Calculated properties

RbSbO2F2 (space group P4/mbm) by hybrid DFT (HSE06) → formation energy -2.09 eV per atom
CrMnSi2P4 (space group Pc) by DFT (r2SCAN) → formation energy -0.27 eV per atom
LiBC3 (space group Cmmm) by DFT (r2SCAN) → formation energy -0.19 eV per atom
Sr3Zn2Al2 (space group Immm) by DFT (r2SCAN) → formation energy -0.20 eV per atom
Li3Fe2MoO6 (space group C2/m) by DFT (r2SCAN) → formation energy -1.94 eV per atom
Sr5PdSn4 (space group P-1) by DFT (r2SCAN) → formation energy -0.74 eV per atom
Cs2KZn3As3 (space group P63/mcm) by r²SCAN+rVV10 → formation energy -0.56 eV per atom
Li3U4O12 (space group R3) by DFT (r2SCAN) → formation energy -3.19 eV per atom
RuPS (space group P21/c) by DFT (r2SCAN) → formation energy -0.78 eV per atom
fergusonite lutetium tantalate (space group C2/c) by hybrid DFT (HSE06) → formation energy -3.35 eV per atom
CsKPtAs2 (space group Cmcm) by DFT (r2SCAN) → formation energy -0.66 eV per atom
AuAsO4 (space group C2/c) by DFT (PBE) → formation energy -0.72 eV per atom
sodium cyanate (space group P31) by DFT (PBE) → formation energy -0.90 eV per atom
TlRa2TaO6 (space group Fm-3m) by DFT (r2SCAN) → formation energy -2.61 eV per atom
NbSe2I2 (space group C2/m) by r²SCAN+D4 → formation energy -0.68 eV per atom
Ta9S (space group P4/nmm) by r²SCAN+rVV10 → formation energy -0.21 eV per atom
CsCo2O4 (space group I-4) by hybrid DFT (HSE06) → formation energy -1.21 eV per atom
MnO2H (space group C2/m) by DFT (r2SCAN) → formation energy -1.67 eV per atom; vs measured: MnO2H (monoclinic, P21/c): formation enthalpy -577 kJ/mol (298 K)
Ni2VSi (space group Fm-3m) by DFT (r2SCAN) → formation energy -0.38 eV per atom
CsCaBi (space group P4/nmm) by DFT (r2SCAN) → formation energy -0.92 eV per atom
K2MnTiCl6 (space group Pmc21) by r²SCAN+U → formation energy -1.96 eV per atom
CuVF6 (space group P-1) by r²SCAN+U → formation energy -2.57 eV per atom
Ba6N3I2Cl (space group P-3m1) by DFT (r2SCAN) → formation energy -1.37 eV per atom
BiIrF6 (space group R-3) by DFT (r2SCAN) → formation energy -1.98 eV per atom
YZrFe8B2 (space group P6/mmm) by DFT (r2SCAN) → formation energy -0.17 eV per atom
LiPd2F5 (space group C2221) by DFT (r2SCAN) → formation energy -1.83 eV per atom
hafnium disulfide (space group P-3m1) by DFT (PBE) → formation energy -1.58 eV per atom
Mn3ReO6 (space group P21/c) by r²SCAN+U → formation energy -1.93 eV per atom
CaGe2 (space group P-3m1) by DFT (r2SCAN) → formation energy -0.56 eV per atom
LiBrO3 (space group R3m) by DFT (r2SCAN) → formation energy -0.55 eV per atom; vs measured: LiBrO3 (phase not stated): formation enthalpy -356.4 kJ/mol (single crystal, 298 K)
NiMnCrO4 (space group Imma) by r²SCAN+U → formation energy -1.86 eV per atom
RbBeAs (space group P4/nmm) by DFT (r2SCAN) → formation energy -0.41 eV per atom